{"compound": "non-crystalline In–Ga–Zn oxide with [In]:[Ga]:[Zn] = 1:3:2", "system": "O atom (bonded to 1 In and 2 Ga; 3.97 Å from the defect) at an O vacancy (charge +2; the missing O was bonded to 2 In, 1 Ga and 1 Zn; nearest metals In at 2.1 Å, Ga at 2.2 Å, Zn at 2.5 Å, Zn at 3.6 Å and In at 3.6 Å)", "method": "HSE06 on r²SCAN geometries", "remark": "such values missed their lab check; a learned potential made the glass", "C_Q (e²qQ/h) of ¹⁷O [MHz]": 6.13}
{"compound": "InGaZnO4 in a low-density amorphous state at 4.75 g/cm³", "system": "O atom (bonded to 3 In and 1 Ga; to 2 In and 1 Ga without the defect; 2.83 Å from the defect) at interstitial H (charge -1; as H on metal; nearest metals In at 1.7 Å, Zn at 3.2 Å, Ga at 3.4 Å, Ga at 3.7 Å and Zn at 3.8 Å)", "method": "HSE06 on r²SCAN geometries", "remark": "such values missed their lab check; a learned potential made the glass; usually not the lowest form at this charge", "C_Q (e²qQ/h) of ¹⁷O [MHz]": -3.17}
{"compound": "glassy Ga2O3", "system": "O atom (bonded to 3 Ga at 1.80 to 1.92 Å) (the lower in coupling of 2 such), quenched, defect-free, sample ID 2", "method": "r2SCAN", "remark": "such values missed their lab check; a learned potential made the glass", "C_Q (e²qQ/h) of ¹⁷O [MHz]": 4.31, "asymmetry parameter η of the electric field gradient tensor": 0.14}
{"compound": "amorphous In-Ga-Zn oxide (In:Ga:Zn = 4:2:3)", "system": "O atom (bonded to 1 In and 2 Zn; 3.02 Å from the defect) at an O vacancy holding one H (charge +1; as H on metal; the missing O was bonded to 1 In, 1 Ga and 2 Zn; nearest metals Zn at 1.8 Å, Zn at 2.1 Å, In at 2.5 Å, Ga at 2.9 Å and Zn at 3.4 Å)", "method": "LAK on r²SCAN geometries", "remark": "such values missed their lab check; a learned potential made the glass; the sign means little, as η is near 1", "C_Q (e²qQ/h) of ¹⁷O [MHz]": 4.03}
{"compound": "non-crystalline In–Ga–Zn oxide with [In]:[Ga]:[Zn] = 2:1:2", "system": "O atom (bonded to 3 In and 1 Zn; 2.60 Å from the defect) at an O vacancy holding one H (charge -1; as H on metal; the missing O was bonded to 3 In and 1 Ga; nearest metals Ga at 1.6 Å, In at 2.2 Å, In at 2.4 Å, In at 2.5 Å and Ga at 3.4 Å)", "method": "HSE06 on r²SCAN geometries", "remark": "such values missed their lab check; a learned potential made the glass; the structure isn't a minimum in HSE06; it may ionize in a larger cell; metals trap two of the electrons, and in HSE06 such forms are almost never as stable as charge +1", "C_Q (e²qQ/h) of ¹⁷O [MHz]": -1.75}
{"compound": "amorphous In-Ga-Zn oxide (In:Ga:Zn = 2:1:1)", "system": "O atom (of a hydroxyl; neighbours Zn at 2.05 Å (which has 4 O), In at 2.23 Å (6 O), In at 2.25 Å (6 O); H at 0.979 Å; 0.98 Å from the defect) at interstitial H (charge -1; as a hydroxyl; nearest metals In at 2.6 Å, Zn at 2.6 Å, In at 2.6 Å, In at 2.6 Å and Zn at 2.7 Å)", "method": "HSE06 on r²SCAN geometries", "remark": "such values missed their lab check; a learned potential made the glass; it may ionize in a larger cell; metals trap two of the electrons, and in HSE06 such forms are almost never as stable as charge +1", "C_Q (e²qQ/h) of ¹⁷O [MHz]": -5.67, "asymmetry parameter η of the electric field gradient tensor": 0.38}
{"compound": "a-InZnO (In:Zn = 1:5)", "system": "O atom (bonded to 1 In and 3 Zn; to 2 In and 2 Zn without the defect; 1.81 Å from the defect) at an O vacancy (charge +2; the missing O was bonded to 4 Zn; nearest metals Zn at 1.7 Å, Zn at 2.1 Å, Zn at 2.9 Å, Zn at 2.9 Å and Zn at 3.0 Å)", "method": "HSE06 on r²SCAN geometries", "remark": "such values missed their lab check; a learned potential made the glass", "C_Q (e²qQ/h) of ¹⁷O [MHz]": 4.03}
{"compound": "a-InGaO (In:Ga = 3:1)", "system": "O atom (bonded to 3 In; 2.50 Å from the defect) at an O vacancy holding two H (charge 0; as two H on metals; the missing O was bonded to 1 In and 2 Ga; nearest metals Ga at 1.9 Å, Ga at 2.0 Å, In at 2.3 Å, In at 3.2 Å and Ga at 3.2 Å)", "method": "HSE06 on r²SCAN geometries", "remark": "such values missed their lab check; a learned potential made the glass", "C_Q (e²qQ/h) of ¹⁷O [MHz]": 6.15}
{"compound": "amorphous In-Ga-Zn oxide (In:Ga:Zn = 1:1:4)", "system": "O atom (bonded to 2 Ga and 2 Zn; to 1 Ga and 3 Zn without the defect; 2.40 Å from the defect) at an O vacancy holding one H (charge +1; as H on metal; the missing O was bonded to 1 Ga and 3 Zn; nearest metals Ga at 1.7 Å, Zn at 1.9 Å, Zn at 2.5 Å, Zn at 2.6 Å and Zn at 3.2 Å)", "method": "r2SCAN", "remark": "such values missed their lab check; a learned potential made the glass; includes a lasting rearrangement of the glass", "C_Q (e²qQ/h) of ¹⁷O [MHz]": -2.50, "asymmetry parameter η of the electric field gradient tensor": 0.47}
{"compound": "non-crystalline In–Ga–Zn oxide with [In]:[Ga]:[Zn] = 1:4:1", "system": "O atom (bonded to 2 Ga and 1 Zn; 3.05 Å from the defect) at interstitial H (charge -1; as a hydroxyl; nearest metals Ga at 2.4 Å, Ga at 2.5 Å, Ga at 2.9 Å, In at 3.1 Å and Ga at 3.3 Å)", "method": "LAK on r²SCAN geometries", "remark": "such values missed their lab check; a learned potential made the glass; metals trap two of the electrons, and in HSE06 such forms are almost never as stable as charge +1", "C_Q (e²qQ/h) of ¹⁷O [MHz]": 5.65}
{"compound": "non-crystalline In–Ga–Zn oxide with [In]:[Ga]:[Zn] = 3:1:2", "system": "O atom (bonded to 3 In and 1 Zn; 3.80 Å from the defect) at an O vacancy holding one H (charge +1; as H on metal; the missing O was bonded to 2 In, 1 Ga and 1 Zn; nearest metals Zn at 2.0 Å, In at 2.1 Å, Ga at 2.3 Å, In at 2.5 Å and Zn at 3.2 Å)", "method": "LAK on r²SCAN geometries", "remark": "such values missed their lab check; a learned potential made the glass", "C_Q (e²qQ/h) of ¹⁷O [MHz]": 1.67}
{"compound": "non-crystalline In–Ga–Zn oxide with [In]:[Ga]:[Zn] = 1:3:6", "system": "O atom (neighbours Ga at 1.88 Å (which has 4 O), Zn at 2.03 Å (3 O), Zn at 2.06 Å (4 O), Zn at 2.34 Å (5 O); 2.49 Å from the defect) at an O vacancy holding one H (charge +1; as H on metal; the missing O was bonded to 1 Ga and 3 Zn; nearest metals Zn at 1.7 Å, Zn at 1.9 Å, Zn at 2.2 Å, Ga at 2.9 Å and Zn at 2.9 Å)", "method": "r2SCAN", "remark": "such values missed their lab check; a learned potential made the glass", "C_Q (e²qQ/h) of ¹⁷O [MHz]": -4.37, "asymmetry parameter η of the electric field gradient tensor": 0.71}
{"compound": "amorphous In-Zn oxide (In:Zn = 1:1)", "system": "O atom (bonded to 3 In; to 3 In and 1 Zn without the defect; 2.60 Å from the defect) at an O vacancy (charge +2; the missing O was bonded to 4 In; nearest metals In at 2.1 Å, In at 2.3 Å, In at 2.6 Å, In at 2.7 Å and Zn at 3.0 Å)", "method": "r2SCAN", "remark": "such values missed their lab check; a learned potential made the glass; includes a lasting rearrangement of the glass", "C_Q (e²qQ/h) of ¹⁷O [MHz]": 3.17, "asymmetry parameter η of the electric field gradient tensor": 0.82}
{"compound": "a-GaZnO (Ga:Zn = 1:2)", "system": "O atom (bonded to 1 Ga and 3 Zn; 3.01 Å from the defect) at an O vacancy (charge 0; the missing O was bonded to 1 Ga and 2 Zn; nearest metals Ga at 1.5 Å, Zn at 1.6 Å, Zn at 2.0 Å, Ga at 3.1 Å and Zn at 3.6 Å)", "method": "HSE06 on r²SCAN geometries", "remark": "such values missed their lab check; a learned potential made the glass", "C_Q (e²qQ/h) of ¹⁷O [MHz]": -2.12}
{"compound": "non-crystalline In–Ga–Zn oxide with [In]:[Ga]:[Zn] = 10:1:1", "system": "O atom (bonded to 3 In and 1 Ga; 3.63 Å from the defect) at interstitial H (charge -1; as a hydroxyl; nearest metals Zn at 2.3 Å, Ga at 2.4 Å, In at 2.6 Å, In at 2.6 Å and In at 2.9 Å)", "method": "LAK on r²SCAN geometries", "remark": "such values missed their lab check; a learned potential made the glass; it may ionize in a larger cell; metals trap two of the electrons, and in HSE06 such forms are almost never as stable as charge +1; includes a lasting rearrangement of the glass; the sign means little, as η is near 1", "C_Q (e²qQ/h) of ¹⁷O [MHz]": 1.58}
{"compound": "a-InZnO (In:Zn = 1:3)", "system": "O atom (bonded to 1 In and 2 Zn at 1.88 to 2.12 Å), quenched, defect-free, sample ID 2", "method": "r2SCAN", "remark": "such values missed their lab check; a learned potential made the glass", "C_Q (e²qQ/h) of ¹⁷O [MHz]": 3.51, "asymmetry parameter η of the electric field gradient tensor": 0.42}
{"compound": "amorphous In-Ga-Zn oxide (In:Ga:Zn = 2:3:1)", "system": "O atom (bonded to 1 In, 1 Ga and 1 Zn; 3.51 Å from the defect) at an O vacancy (charge +2; the missing O was bonded to 2 In, 1 Ga and 1 Zn; nearest metals Ga at 1.7 Å, Zn at 2.1 Å, In at 2.4 Å, In at 2.5 Å and In at 3.5 Å)", "method": "HSE06 on r²SCAN geometries", "remark": "such values missed their lab check; a learned potential made the glass; includes a lasting rearrangement of the glass", "C_Q (e²qQ/h) of ¹⁷O [MHz]": 4.99}
{"compound": "glassy In2O3", "system": "O atom (bonded to 4 In; 3.09 Å from the defect) at an O vacancy holding one H (charge +1; as H on metal; the missing O was bonded to 4 In; nearest metals In at 1.9 Å, In at 2.2 Å, In at 2.3 Å, In at 2.5 Å and In at 3.7 Å)", "method": "LAK on r²SCAN geometries", "remark": "such values missed their lab check; a learned potential made the glass", "C_Q (e²qQ/h) of ¹⁷O [MHz]": -2.35}
{"compound": "non-crystalline In–Ga–Zn oxide with [In]:[Ga]:[Zn] = 2:2:1", "system": "O atom (bonded to 2 In and 1 Ga; to 3 In and 1 Ga without the defect; 3.64 Å from the defect) at interstitial H (charge -1; as a hydroxyl; nearest metals Ga at 2.5 Å, In at 2.7 Å, Ga at 3.2 Å, In at 3.2 Å and Ga at 3.5 Å)", "method": "HSE06 on r²SCAN geometries", "remark": "such values missed their lab check; a learned potential made the glass; it may ionize in a larger cell; metals trap two of the electrons, and in HSE06 such forms are almost never as stable as charge +1; includes a lasting rearrangement of the glass", "C_Q (e²qQ/h) of ¹⁷O [MHz]": 4.99}
{"compound": "non-crystalline In–Ga–Zn oxide with [In]:[Ga]:[Zn] = 1:1:2", "system": "O atom (bonded to 1 Ga and 3 Zn; 3.39 Å from the defect) at an O vacancy holding one H (charge -1; as H on metal; the missing O was bonded to 1 In and 2 Zn; nearest metals Zn at 1.9 Å, Zn at 2.3 Å, Zn at 2.9 Å, In at 2.9 Å and Zn at 3.3 Å)", "method": "r2SCAN", "remark": "such values missed their lab check; a learned potential made the glass; it may ionize in a larger cell; metals trap two of the electrons, and in HSE06 such forms are almost never as stable as charge +1; includes a lasting rearrangement of the glass", "C_Q (e²qQ/h) of ¹⁷O [MHz]": 3.39, "asymmetry parameter η of the electric field gradient tensor": 0.78}
{"compound": "non-crystalline In–Ga–Zn oxide with [In]:[Ga]:[Zn] = 3:1:1", "system": "O atom (bonded to 2 In, 1 Ga and 1 Zn at 1.99 to 2.18 Å), quenched, defect-free, sample ID 1", "method": "HSE06 on r²SCAN geometries", "remark": "such values missed their lab check; a learned potential made the glass", "C_Q (e²qQ/h) of ¹⁷O [MHz]": 2.52}